{"formula": "Mo(110) surface with θ_O = 0.5 ML in threefold hollow sites and (2×1) order", "case": "one impact of a neutral 50 eV Ar atom, incident at 30° from the normal, on a line that passes 0.18 Å from Mo at the top and 1.82 Å from O 1.1 Å above the top, slab at 0 K, depths below the host's highest atom, negative above it", "xc": "r2SCAN molecular dynamics", "remark": "one trajectory, not a mean", "distance from the projectile to its nearest atom (at 0.8 fs) [Å]": 3.51, "distance from the projectile to its nearest atom (at 5 fs) [Å]": 3.25, "distance from the projectile to its nearest atom (at 9.2 fs) [Å]": 3.11, "distance from the projectile to its nearest atom (at 13.4 fs) [Å]": 2.74, "distance from the projectile to its nearest atom (at 17.6 fs) [Å]": 2.10, "distance from the projectile to its nearest atom (at 22.8 fs) [Å]": 1.45}
{"formula": "WSe2 (monolayer)", "case": "one impact of a neutral 25 eV Kr atom, incident along the normal, on a line that passes 0.51 Å from Se at the top and 1.48 Å from W 1.7 Å below the top, slab at 0 K, depths below the host's highest atom, negative above it", "xc": "r2SCAN molecular dynamics", "remark": "one trajectory, not a mean", "distance from the projectile to its nearest atom (at 1.3 fs) [Å]": 3.98, "distance from the projectile to its nearest atom (at 9.8 fs) [Å]": 3.34, "distance from the projectile to its nearest atom (at 18.5 fs) [Å]": 2.71, "distance from the projectile to its nearest atom (at 27.4 fs) [Å]": 2.12, "distance from the projectile to its nearest atom (at 38.8 fs) [Å]": 1.80, "distance from the projectile to its nearest atom (at 41.7 fs) [Å]": 1.86}
{"formula": "bare (100)-oriented MgO surface", "case": "one impact of a neutral 50 eV Ar atom, incident along the normal, on a line that passes 1.09 Å from O at the top and 1.11 Å from Mg at the top, slab at 0 K, depths below the host's highest atom, negative above it", "xc": "r2SCAN molecular dynamics", "remark": "one trajectory, not a mean", "distance from the projectile to its nearest atom (at 23.1 fs) [Å]": 1.54, "distance from the projectile to its nearest atom (at 32.2 fs) [Å]": 1.98, "distance from the projectile to its nearest atom (at 125.9 fs) [Å]": 2.05, "distance from the projectile to its nearest atom (at 169.5 fs) [Å]": 2.38, "distance from the projectile to its nearest atom (at 202.3 fs) [Å]": 3.14, "distance from the projectile to its nearest atom (at 234.2 fs) [Å]": 4.41}
{"formula": "(-111)-oriented hydroxylated monoclinic HfO2 with 2.3 terminal and 2.3 bridging OH per nm², after 4.6 per nm² of its OH were swapped for Cl", "case": "one impact of a neutral 25 eV Ar atom, incident along the normal, aimed at a point 0.1 Å from the highest Hf atom, on a line that passes 1.97 Å from Cl 1.2 Å above the top and 0.10 Å from Hf 0.3 Å below the top, slab at 0 K, depths below the host's highest atom, negative above it", "xc": "r2SCAN molecular dynamics", "remark": "one trajectory, not a mean", "distance from the projectile to its nearest atom (at 1.2 fs) [Å]": 3.70, "distance from the projectile to its nearest atom (at 7.1 fs) [Å]": 3.17, "distance from the projectile to its nearest atom (at 13 fs) [Å]": 2.70, "distance from the projectile to its nearest atom (at 19 fs) [Å]": 2.34, "distance from the projectile to its nearest atom (at 25.2 fs) [Å]": 2.09, "distance from the projectile to its nearest atom (at 33.4 fs) [Å]": 1.61}